Calculated properties

compound & system & method & remark & result \\
\hline
TiN(111) covered by 2/3 ML O + 1/3 ML OH, both on the N sites that continue the bulk lattice & Cl atom (bonded to Ti of the surface) of adsorbed atomic Cl, coverage 1.08 per nm² & RPBE ΔSCF on r²SCAN+rVV10 geometries & its lab check passed, but had no case like this; an idealized termination; a bond of the surface opens; the hole is probably overscreened in this small cell & Cl 2p3/2 binding energy (referenced to the Fermi level, calibrated to one measured line) 199.30 eV \\
Cl atom transfer from adsorbed SiCl$_{2}$I$_{2}$ to the Si-terminated (112) surface of tetragonal MoSi$_{2}$, leaving SiClI$_{2}$* & - & harmonic transition-state theory on r²SCAN+rVV10//rev-vdW-DF2 & the same calculation in rev-vdW-DF2 missed its lab check on barriers; an adsorbate has partly split; the path may rise further; the barrier may be far too high, as the path may not begin at the reactant's lowest pose; only an estimate, as no saddle converged & log10 of the forward rate constant in s⁻¹ at 200 °C 8.1; log10 of the forward rate constant in s⁻¹ at 300 °C 8.9; log10 of the forward rate constant in s⁻¹ at 400 °C 9.5 \\
gas-phase dissociative ionization e⁻ + CH2C≡CH → CHCCH⁺ + H + 2 e⁻ & parent molecule: propargyl radical & PBE0-D3(BJ)//ωB97X-D3(BJ) & not checked against measurements & thermochemical threshold E$_{th}$(0 K) 13.08 eV \\
amorphous Al2O3 & one H2O molecule & transition-state theory on rev-vdW-DF2 on r²SCAN+rVV10 geometries & not checked against measurements; a learned potential made the glass; for the intact gas, which may also react with the glass; may be too low, as a cell with no path isn't counted; uncertain by an order of magnitude or more; a real film may be far more permeable; in some cells the gas reacts beyond the saddle, or a lower path may be missing & log10 of the permeability in mol/(m s Pa) (dilute gas, 200 °C, median from one cell) -41.6; log10 of the permeability in mol/(m s Pa) (dilute gas, 400 °C, median from one cell) -34.0 \\
bare (101)-oriented anatase TiO$_{2}$ substrate & ordered monolayer of the sulfonic acid C6H6O3S (R-SO3H → RSO3* + H*, R = phenyl, H* on a surface anion) & rev-vdW-DF2 & this kind of calculation missed its lab check & grafting density giving the lowest per-molecule energy (of 2.58, 3.45 and 5.17) 2.58 molecules/nm² \\
aqueous cleavage of the Ge-Ge bond of GeH2(GeH3)-GeH3 (a cluster model of germanium) by F⁻ with NH4⁺ & 3 further explicit waters, etchant at 1 mol/L, its parts already together, direct path with no adduct & r²SCAN-D4/SMD//B3LYP-D4 & this method missed its lab check; ωB97M-V's barriers for Ge and SiGe are far above those from measured etch rates & Gibbs free energy of activation ΔG‡ at 25 °C for the greatest climb from the reactants or any previously reached minimum 149.3 kJ/mol; common logarithm of the transition-state theory (TST) rate per bond per second with 1 molar pre-associated etchant at 25 °C -13.4 \\
non-crystalline In-Ga oxide of metal composition In:Ga = 2:1 & O atom (bonded to 2 In and 1 Ga; 3.02 Å from the defect) at interstitial H (charge -1; as H on metal; nearest metals In at 1.9 Å, In at 1.9 Å, In at 2.8 Å, In at 3.0 Å and In at 3.3 Å) & r2SCAN meta-GGA & such values missed their lab check; a learned potential made the glass; usually not the lowest form at this charge; includes a lasting rearrangement of the glass & ¹⁷O C_Q 4.08 MHz; quadrupole asymmetry parameter η 0.66 \\
BHCl$_{2}$ adsorbed on the Ru (0001) facet & - & rev-vdW-DF2 & - & shortest Cl–Ru bond length between adsorbate and surface 2.47 Å; shortest B–Ru bond length between adsorbate and surface 2.17 Å; shortest H–Ru bond length between adsorbate and surface 1.78 Å; Cl–B bond length in the adsorbate 1.90 Å; B–H bond length in the adsorbate 1.34 Å \\
amorphous In-Ga-Zn oxide (In:Ga:Zn = 3:1:2) & In atom (bonded to 6 O; to 5 O without the defect; 3.85 Å from the defect) at an O vacancy holding one H (charge -1; as H on metal; the missing O was bonded to 2 In and 2 Zn; nearest metals In at 1.3 Å, In at 1.7 Å, In at 2.8 Å, Zn at 3.8 Å and Ga at 3.8 Å) & LAK on r²SCAN geometries & such values missed their lab check, which had only other elements; a learned potential made the glass; metals trap two of the electrons, and in HSE06 such forms are almost never as stable as charge +1 & ¹¹⁵In NMR quadrupolar coupling parameter C_Q 183 MHz \\
H-terminated Si(110) (one H per surface Si atom) & etch step (*Si)(*SiH)2SiF + HF(g) + H2O(g) → (*SiH)2SiF2 + *SiH + H2O(g) (HF breaking the Si-Si back bond, with H2O as the proton's relay), 1.25 nm² cell & r²SCAN+rVV10 & this method missed its lab check on barriers; a higher saddle may lie on the way; the saddle covers only part of the step & reaction barrier measured from the adsorbed initial state 1.54 eV; barrier height relative to the separated reactants 0.70 eV; reverse activation energy relative to the adsorbed products 1.94 eV \\
OSG (SiCOH) with one methyl group per three Si atoms (modeled as Si$_{30}$C$_{10}$O$_{55}$H$_{30}$) & reaction Si-CH3 + HCl → Si-Cl + CH4 of one molecule with one Si-CH3 bond, at one 1.84 Å bond picked as typical, with the attacked Si bonded to 3 O and 1 C, and the leaving C to 3 H and 1 Si at angles of 107°, 113° and 114° to the bond & PBE0-D3(BJ) on r²SCAN+rVV10 geometries & the glass is a bond-switching model & theoretical Γ-point band gap of the cell before the molecule is introduced 8.08 eV; theoretical E$_{g}$ (supercell, Γ, pre-reaction complex) 8.13 eV; theoretical transition-state band gap at Γ 6.75 eV; theoretical product-state energy gap of the cell at the Gamma point 8.11 eV \\
amorphous In-Ga-Zn oxide (In:Ga:Zn = 1:1:4) & In atom (bonded to 5 O; 3.19 Å from the defect) at an O vacancy holding two H (charge +2; as one H on metal and a hydroxyl; the missing O was bonded to 1 Ga and 2 Zn; nearest metals Ga at 1.8 Å, Zn at 1.9 Å, Zn at 2.9 Å, Ga at 3.3 Å and Zn at 3.4 Å) & HSE06 on r²SCAN geometries & such values missed their lab check, which had only other elements; a learned potential made the glass & ¹¹⁵In NMR quadrupolar coupling parameter C_Q -260 MHz \\